When NdPt2B2C [I4/mmm] is calculated with r²SCAN, the mass per unit volume is 11.89 g/cm^3, the decomposition energy (negative if stable) is 17 meV per atom and the density of states at the Fermi level is 0.35 per eV per atom.